Simulation summary

PBEsol on r2SCAN geometries run on ruthenium (Ru) (space group #194), substitutional Pd solute on the Ru site at the (0001) deformation fault (I2) (remark: not checked against measurements; the reference site may not be converged) finished: E_seg at the site nearest the fault plane, negative for binding = -0.375 eV
PBEsol on r2SCAN geometries run on gallium antimonide (GaSb) (space group #216), Y_Ga at the (111) intrinsic stacking fault, charge state 0 (remark: not checked against measurements) finished: E_seg at the site nearest the fault plane, negative for binding = -0.186 eV
PBEsol on r2SCAN geometries run on InAs (space group F-43m), Sc on In's site at the antiphase boundary on (110), after sliding sideways from the ideal structure, charge 0 (remark: not checked against measurements) finished: E_seg at the site nearest the fault plane, negative for binding = 0.671 eV, segregation energy at the lowest-energy site near the fault (negative = bound) = -0.035 eV
PBEsol on rescaled r2SCAN geometries (VASP) run on gallium arsenide (GaAs) (space group #216), substitutional Si on the Ga sublattice at an anti-phase boundary on (110), with an in-plane translation away from the ideal structure, q = +1 (remark: not checked against measurements; the reference site may not be converged) finished: E_seg at the site nearest the fault plane, negative for binding = -0.160 eV
HSE06 on r2SCAN geometries run on SiC (space group P63mc), Hf on Si's site at the single Shockley stacking fault (4,2) on (0001), 6H polytype, Zhdanov numbers counted towards the Si face, charge 0 (remark: not checked against measurements) finished: E_seg at the site nearest the fault plane, negative for binding = 0.190 eV, segregation energy at the lowest-energy site near the fault (negative = bound) = -0.011 eV
r2SCAN run on niobium (Nb) (space group #229), substitutional W on the Nb site at the maximum of the generalized stacking fault energy (GSFE) curve for 1/2[1-11] slip on the (110) plane (remark: not checked against measurements) finished: E_seg at the site nearest the fault plane, negative for binding = 0.226 eV, segregation energy at the lowest-energy site near the fault (negative = bound) = -0.011 eV, change in fault energy per 1% of sites, estimated for a dilute random solid solution = 10.2 mJ/m²
PBEsol on rescaled r2SCAN geometries (VASP) run on germanium (Ge) (space group #227), interstitial sodium at an intrinsic stacking fault on the (111) plane, charge state +1 (remark: not checked against measurements) finished: E_seg at the most favorable fault site, negative for attraction to the fault = -0.524 eV
r2SCAN (VASP) run on gallium phosphide (GaP) (space group #216), substitutional Ti on the Ga sublattice at an anti-phase boundary on (110), with an in-plane translation away from the ideal structure, q = +1 (remark: not checked against measurements) finished: E_seg at the site nearest the fault plane, negative for binding = 0.615 eV, segregation energy at the lowest-energy site near the fault (negative = bound) = -0.080 eV